DFT results

the aqueous cleavage of the Si-C bond of Si(NH2)3-CH2SiH3 (a cluster model of SiCN) by F⁻ (3 further explicit waters, etchant at 1 mol/L, associative path) was studied in r²SCAN-D4/SMD//B3LYP-D4 (remark: this method missed its lab check), where its G_rel of the reactant complex (RC) at 25 °C, with the infinitely separated reactants set to zero equals 20.5 kJ mol⁻¹, its Gibbs free energy of the first transition state (Si-F bond formation) relative to the separated reactants at 25 °C equals 65.1 kJ mol⁻¹, its Gibbs free energy of the intermediate (adduct) relative to the separated reactants at 25 °C equals 49.4 kJ mol⁻¹, its ΔG of TS2 vs. separated reactants (Si–C cleavage + H transfer, 25 °C) equals 136.8 kJ mol⁻¹ and its ΔG_PC relative to isolated reactants (T = 25 °C) equals -54.8 kJ mol⁻¹. Within HSE06-D3//r²SCAN+rVV10, ZrCl4 on Si(100)-(2×1) with each dimer atom capped by a single F (coverage 0.85 × 10¹⁴ cm⁻², molecular state) (remark: not checked against measurements; at best metastable, as a reacted form is lower in r2SCAN+rVV10) is found to have a ΔE_ads (negative means binding) of -0.72 eV. Within r2SCAN, an O vacancy with added H near the interface of amorphous HfO2 on amorphous InGaZn4O7 (0.6 Å into the amorphous InGaZn4O7 from interface 1) (remark: one site in one model; shallow levels aren't counted; the passivant doesn't stay bonded at the defect; a nearby site is lower; a lower state of another sort isn't counted; includes a wider rearrangement of the stack; its depth differs with its charge) is found to have a thermodynamically stable charge state for all Fermi levels in the gap of amorphous InGaZn4O7 of 3 e. the gas-phase reaction TiCp(OMe)3 + HF → TiF(OMe)3 + CpH was studied in ωB97M(2)//PBE0-D3(BJ) (remark: not checked against measurements), where its reaction enthalpy at 298 K equals -38.1 kJ mol⁻¹.